Computed values

formula & system & method & remark & energy relative to the polar Pca21 phase [meV per formula unit] \\
\hline
tetragonal (P42/nmc) ZrO2 doped with 12.5 at.% Sn (cation basis) & stress-free, Zr28Sn4O64 SQS supercell, one configuration & r²SCAN & the same calculation in r2SCAN+rVV10 missed its lab check & 20.9 \\
antipolar orthorhombic (Pbca) HfO2 with Al on 6.25% of the cation sites and Ta on 6.25% of the cation sites & stress-free, one quasi-random Hf28Al2Ta2O64 cell & LDA & not checked against measurements & -3.3 \\
Pbcn-phase Hf0.5Zr0.5O2 with Sc and Ta substituting 3.12% and 3.12% of the cations, respectively & stress-free, Hf15Zr15ScTaO64 SQS supercell, one configuration & GGA-PBEsol & not checked against measurements & 76.8 \\
tetragonal ZrO2:Y,Nb (P42/nmc, 3.12% Y and 3.12% Nb relative to all cations) & stress-free, Zr30YNbO64 SQS supercell, one configuration & LDA & the same calculation in r2SCAN+rVV10 missed its lab check & 5.1 \\
Ge-doped antipolar orthorhombic Pbca Hf0.5Zr0.5O2 with 6.25% of the cation sites occupied by Ge & stress-free, Hf15Zr15Ge2O64 SQS supercell, one configuration & GGA-PBEsol & not checked against measurements & 8.1 \\
vacancy-compensated antipolar Pbca-Hf0.5Zr0.5O2 (6.25 cation% Al, 3.12 cation% Ge, 1.56% of O sites vacant) & stress-free, Zr15Hf14Al2GeO63 SQS supercell, one configuration & r²SCAN & not checked against measurements & 18.9 \\
Sc-doped tetragonal (P42/nmc) ZrO2 with Sc on 18.8% of cation sites and compensating vacancies on 4.69% of O sites & stress-free, Zr26Sc6O61 SQS supercell, one configuration & GGA-PBEsol & the same calculation in r2SCAN+rVV10 missed its lab check; a more distorted form of the stress-free polar phase is lower & -54.6 \\
monoclinic (P21/c) HfO2 with Cd on 9.38% of the cation sites and compensating vacancies on 4.69% of the O sites & stress-free, one quasi-random Hf29Cd3O61 cell & r2SCAN+rVV10 & not checked against measurements & -17.9 \\
tetragonal (P42/nmc) ZrO2 with Ti on 12.5% of the cation sites & stress-free, one quasi-random Zr28Ti4O64 cell & HSE06 on r2SCAN+rVV10 geometries & the same calculation in r2SCAN+rVV10 missed its lab check & 3.4 \\
Sb-doped tetragonal (P42/nmc) Hf0.5Zr0.5O2 with Sb on 18.8% of cation sites and compensating vacancies on 4.69% of O sites & stress-free, Hf13Zr13Sb6O61 SQS supercell, one configuration & HSE06 on r2SCAN+rVV10 geometries & the same calculation in r2SCAN+rVV10 missed its lab check; the tetragonal cell is distorted, and is tetragonal only on average & -5.0 \\
Pbca-phase ZrO2:Sn (Sn on 6.25% of cation sites) containing uncompensated vacancies on 3.12% of O sites & stress-free, Zr30Sn2O62 SQS supercell, one configuration & r²SCAN & not checked against measurements & -3.5 \\
tetragonal HfO2:Y,Nb (P42/nmc, 12.5% Y and 12.5% Nb relative to all cations) & stress-free, Hf24Y4Nb4O64 SQS supercell, one configuration & r²SCAN & the same calculation in r2SCAN+rVV10 missed its lab check & 8.9 \\
Sm-doped tetragonal (P42/nmc) ZrO2 with Sm on 6.25% of cation sites and compensating vacancies on 1.56% of O sites & stress-free, Zr30Sm2O63 SQS supercell, one configuration & LDA & the same calculation in r2SCAN+rVV10 missed its lab check & -22.6 \\
yttrium- and cerium-doped HfO2 in the nonpolar Pbcn o-phase (6.25% and 3.12% of cation sites, respectively) with a compensating oxygen deficiency of 1.56% of the O sites & stress-free, Hf29Y2CeO63 SQS supercell, one configuration & HSE06 on r2SCAN+rVV10 geometries & not checked against measurements & 35.1 \\
Sr-doped tetragonal (P42/nmc) HfO2 with Sr on 9.38% of cation sites and compensating vacancies on 4.69% of O sites & stress-free, Hf29Sr3O61 SQS supercell, one configuration & HSE06 on r2SCAN+rVV10 geometries & the same calculation in r2SCAN+rVV10 missed its lab check; the polar phase is strongly distorted; the tetragonal cell is distorted, and is tetragonal only on average & -68.7 \\
P21/c HfO2 with 9.38% of the cations replaced by Ti & stress-free, Hf29Ti3O64 SQS supercell, one configuration & r2SCAN+rVV10 & not checked against measurements & -49.4 \\
tetragonal (P42/nmc) HfO2 with Y on 6.25% of the cation sites and compensating vacancies on 1.56% of the O sites, with the dopants filling adjacent cation planes in turn, normal to the polar phase's b axis & stress-free, Hf30Y2O63 cell & GGA-PBEsol & the same calculation in r2SCAN+rVV10 missed its lab check; the tetragonal cell is distorted, and is tetragonal only on average & 40.2 \\
Ge-doped monoclinic Hf0.5Zr0.5O2 (P21/c) with 3.12% of cation sites doped and uncompensated O vacancies on 1.56% of O sites & stress-free, Zr16Hf15GeO63 SQS supercell, one configuration & LDA & not checked against measurements & -31.6 \\
tetragonal HfO2 in P42/nmc with La at 12.5% and Ce at 6.25% of the cation sites and O vacancies at 3.12% of the O sites for charge neutrality & stress-free, Hf26La4Ce2O62 SQS supercell, one configuration & r²SCAN & the same calculation in r2SCAN+rVV10 missed its lab check; the polar phase is strongly distorted; the tetragonal cell is distorted, and is tetragonal only on average & -5.3 \\
antipolar orthorhombic (Pbca) ZrO2 with Y on 6.25% of the cation sites, Ce on 3.12% of the cation sites and compensating vacancies on 1.56% of the O sites & stress-free, one quasi-random Zr29Y2CeO63 cell & HSE06 on r2SCAN+rVV10 geometries & not checked against measurements & -3.0 \\
antipolar orthorhombic (Pbca) ZrO2 with Al on 3.12% of the cation sites and F on 1.56% of the anion sites & stress-free, one quasi-random Zr31AlO63F cell & r²SCAN & not checked against measurements & 3.1 \\
antipolar Pbca-HfO2 with 6.25% of the host cations replaced by manganese and 3.12% of the oxygen sites left vacant to compensate & stress-free, Hf30Mn2O62 SQS supercell, one configuration & r2SCAN+rVV10 & not checked against measurements & -18.0 \\
antipolar orthorhombic (Pbca) Hf0.5Zr0.5O2 with Y on 6.25% of the cation sites, Ce on 3.12% of the cation sites and compensating vacancies on 1.56% of the O sites & stress-free, one quasi-random Zr15Hf14Y2CeO63 cell & LDA & not checked against measurements & -8.1 \\
Pbca Hf0.5Zr0.5O2 doped with Mo on 12.5% of cation sites, charge-compensated by vacancies on 6.25% of cation sites & stress-free, Zr14Hf12Mo4O64 SQS supercell, one configuration & LDA & not checked against measurements & -11.9 \\
antipolar orthorhombic (Pbca) Hf0.5Zr0.5O2 with Sn on 18.8% of the cation sites & stress-free, one quasi-random Hf13Zr13Sn6O64 cell & LDA & not checked against measurements & -12.6 \\
tetragonal (P42/nmc) Hf0.5Zr0.5O2 with Sc on 12.5% of the cation sites and compensating vacancies on 3.12% of the O sites & stress-free, one quasi-random Hf14Zr14Sc4O62 cell & LDA & the same calculation in r2SCAN+rVV10 missed its lab check & -9.8 \\
Cd-doped monoclinic ZrO2 (P21/c) with Cd on 9.38% of cation sites and charge-compensating vacancies on 4.69% of O sites & stress-free, Zr29Cd3O61 SQS supercell, one configuration & r²SCAN & not checked against measurements; the polar phase is strongly distorted & -41.3 \\
non-polar orthorhombic (Pbcn) Hf0.5Zr0.5O2 with C on 6.25% of the cation sites & stress-free, one quasi-random Hf15Zr15C2O64 cell & r2SCAN+rVV10 & not checked against measurements & 140.8 \\
antipolar Pbca polymorph of ZrO2 with cerium on 12.5% of the metal sites (each cation plane normal to the polar phase's b axis filled before the adjacent one is started) & σ = 0, Zr28Ce4O64 supercell & r2SCAN+rVV10 & not checked against measurements & -6.4 \\
Zn-doped tetragonal (P42/nmc) ZrO2 with Zn on 9.38% of cation sites and compensating vacancies on 4.69% of O sites & stress-free, Zr29Zn3O61 SQS supercell, one configuration & r²SCAN & the same calculation in r2SCAN+rVV10 missed its lab check; the tetragonal cell is distorted, and is tetragonal only on average & -49.0 \\
HfO2 in the antipolar Pbca phase with Y substituting on 6.25% of cation sites and O-site vacancies on 1.56% (compensating) plus 1.56% (uncompensated) of O sites & stress-free, Hf30Y2O62 SQS supercell, one configuration & HSE06 on r2SCAN+rVV10 geometries & not checked against measurements & -4.4 \\
Ce:HfO2 in the non-polar Pbcn phase, 6.25% Ce on cation sites & stress-free, Hf30Ce2O64 SQS supercell, one configuration & GGA-PBEsol & not checked against measurements & 63.3 \\